SnPb2CaTe2S2 (space group P2/m, monoclinic) | SCAN (remark: doubtful: it includes the strain energy of another functional's geometry) | formation energy per atom: -0.77 eV per atom
IrSbS (space group Pca21, orthorhombic) | DFT-HSE06 | calculated band gap: 1.79 eV
CuSiP2 (space group I-42d, tetragonal) | PET-OMAD-S (machine-learned potential) | C44: 22.05 GPa | Poisson's ratio (Hill): 0.422
Nb2HfCN2 (space group I4mm, tetragonal) | DFT-PBEsol | incompressibility: 297 GPa
Ag2ZnSiTe4 (space group I-42m) | AK13 | calculated largest energy gap near the Fermi level: 0.928 eV | calculated highest occupied to lowest unoccupied eigenvalue gap: 0.928 eV
Yb4H4Br3Cl (space group I4mm, tetragonal) | DFT-HSE06 | G_Hill: 11.19 GPa | aggregate Young's modulus Y (VRH): 26.27 GPa | energy of mixing ΔE_mix (reference states: YbHCl and YbHBr, both in space group P4/nmm): 3.348 meV per atom | Poisson's ratio (Hill): 0.173 | longitudinal sound velocity v_l (polycrystalline): 2.103 km s⁻¹ | transverse acoustic velocity v_T in polycrystalline form: 1.322 km s⁻¹
Y2Pt4NiAl3 (space group P-4m2), neutral Pt vacancy (site 3 of 3), 30-atom cell | DFT-PBEsol | mean density of states in a window of roughly ±0.4 eV centred on E_F: 0.540 states/eV per atom
LaLi2NaP2 (11-20) surface (space group P-3m1, trigonal), 6.4 Å film | DFT-HSE06 | ionisation energy: 4.09 eV
Pd3Co (110) surface (space group P4/mmm, tetragonal), 7.6 Å film | PBEsol+SOC | mean density of states in a window of roughly ±0.2 eV centred on E_F: 1.291 states/eV per atom | highest spin magnetic moment among all atomic sites: 2.136 Bohr magnetons | maximum on-site orbital magnetic moment (absolute value): 0.143 Bohr magnetons
MgCa4Sr (space group P4/mmm, tetragonal) | DFT-r2SCAN | a: 4.080 angstrom | c-axis length: 14.92 angstrom | volumetric mass density: 1.821 g cm⁻³ | average nearest-neighbour interatomic distance: 3.707 angstrom | minimum nearest-neighbour distance: 3.451 angstrom
Ag5Sc4Mg (space group P4/mmm, tetragonal), substitutional Y impurity at the Sc site (site 2 of 2), 1 in 16 | DFT-r2SCAN | energy of substitution: 0.03 eV
WTa3S7Se (space group Cm, monoclinic), substitutional Sb impurity at the S site (site 2 of 7), 1 in 21 | HSE06+D3(BJ) (remark: doubtful: the cell isn't fully relaxed) | mean density of states in a window of roughly ±0.4 eV centred on E_F: 0.349 states/eV per atom
tetragonal SrHfO3 (space group I4/mcm), V substituting for Sr, 1 in 8 | PBEsol+DMFT | largest persistent d-electron local moment in the paramagnet: 2.929 Bohr magnetons | largest instantaneous d-shell magnetic moment: 2.984 Bohr magnetons
TaMn2B4 (space group Immm), (010) surface, 7.8 Å film | DFT-PBEsol | specific surface energy: 3.86 J m⁻²
GaBa4 (space group I4/m, tetragonal) | PET-MAD-S 1.6 (machine-learned potential) | C44: 9.53 GPa | Poisson's ratio (Hill): 0.203 | longitudinal sound velocity v_l (polycrystalline): 2.466 km s⁻¹ | transverse acoustic velocity v_T in polycrystalline form: 1.505 km s⁻¹ | Debye characteristic temperature from elastic data: 134.4 K
ordered Mg0.4Hg0.2Zn0.4Te (100) surface (space group Imm2, orthorhombic), 8.9 Å film | SOGGA (remark: doubtful: it includes the strain energy of another functional's geometry) | specific surface energy: 0.30 J m⁻²
Sn3HfCd4O12 (space group P-1, triclinic) | SevenNet-0 (machine-learned potential) | transverse acoustic velocity v_T in polycrystalline form: 2.995 km s⁻¹ | Debye characteristic temperature from elastic data: 427.9 K
Pt2YLa2 (space group P4/mbm, tetragonal), neutral La self-interstitial, 30-atom cell | DFT-r2SCAN | maximum change in position of a host atom: 0.704 angstrom
Bi2Sb4S4Te5 (space group Cm), sheet, 2 layers | r2SCAN+D3(BJ) | electron affinity: 4.59 eV
TiIrSi (space group P-6m2) | DFT-r2SCAN | calculated band gap: 0.00 eV
NiRb2H4 (space group I4/mmm, tetragonal) | DFT-PBEsol | formation energy per atom: -0.19 eV per atom
FeCd4OSe4 (100) surface (space group I-4, tetragonal), 4.5 Å film | DFT-r2SCAN | electron affinity: 5.18 eV
Al2Ag2Sr (100) surface (space group I4/mmm, tetragonal), 8.7 Å film | DFT-r2SCAN | E_vac − E_F: 3.52 eV
Ni2InSn (space group Pmm2) | HSEsol | mean density of states in a window of roughly ±0.4 eV centred on E_F: 0.353 states/eV per atom
Zn2STe (space group R3m), P substituting for S (site 1 of 2), 1 in 8 | DFT-HSE06 | calculated largest energy gap near the Fermi level: 1.500 eV | calculated highest occupied to lowest unoccupied eigenvalue gap: 0.000 eV [measured: undoped ZnS0.5Te0.5 (alloy): band gap 2.36 eV]
ordered Hg0.5Zn0.5S (010) surface (space group Pna21, orthorhombic), 7.9 Å film | DFT (LDA) | ionisation energy: 6.21 eV
SnTaTi (001) surface (space group I4/mmm, tetragonal), 21.9 Å film | DFT-HSE06 | calculated band gap: 0.00 eV
LuCa2SbO6 (11-20) surface (space group R-3, rhombohedral), 5.7 Å film | DFT-HSE06 | average nearest-neighbour interatomic distance: 2.028 angstrom | distance between the top and bottom atomic planes of the slab: 4.784 angstrom | minimum nearest-neighbour distance: 1.898 angstrom
ZnCdMgO3 (space group P63mc, hexagonal), neutral Zn vacancy, 48-atom cell | r2SCAN+D3(BJ) | M_tot per cell: 1.975 Bohr magnetons | highest spin magnetic moment among all atomic sites: 0.488 Bohr magnetons
Cd3InAlO6 (space group R3m), neutral Cd vacancy (site 3 of 3), 33-atom cell | TASK | M_tot per cell: 2 Bohr magnetons | highest spin magnetic moment among all atomic sites: 0.415 Bohr magnetons
InNi2La (space group P63/mmc, hexagonal), substitutional Ba impurity at the La site, 1 in 8 | DFT-PBEsol (remark: doubtful) | energy of substitution: 1.10 eV
MnCo2Ge (space group Fm-3m), In substituting for Mn, 1 in 8 | DFT-PBEsol | mean density of states in a window of roughly ±0.4 eV centred on E_F: 0.427 states/eV per atom | spin polarization near E_F: 53.60 % | M_tot per cell: 36.01 Bohr magnetons | highest spin magnetic moment among all atomic sites: 3.045 Bohr magnetons